Computed values

HSE06 gives MgSb2Se4 (C2/m) a theoretical direct gap Eg^dir of 1.65 eV and a bandgap calculated with spin–orbit coupling (SOC) of 1.49 eV.
HSE06 gives double perovskite Ba2LuO6Sb a theoretical direct gap Eg^dir of 5.50 eV, a bandgap calculated with spin–orbit coupling (SOC) of 5.50 eV, a calculated density of 7.59 g/cm3 and an energy relative to competing phases of -101 meV atom⁻¹.